DFT results

## amorphous In-Ga-Zn oxide (In:Ga:Zn = 2:1:2), 13 O atoms (those within 4 Å of the defect) at interstitial H (charge -1; as H on metal; nearest metals Zn at 1.6 Å, In at 1.9 Å, Ga at 3.4 Å, Zn at 3.5 Å and Zn at 3.5 Å)
DFT (r2SCAN) results
remark: not checked against measurements; a learned potential made the glass; usually not the lowest form at this charge; without the cell's charged background, about 0.2 eV higher per unit of positive charge
site-averaged initial-state O 1s CLBE shift relative to the same sites without the defect: -0.04 eV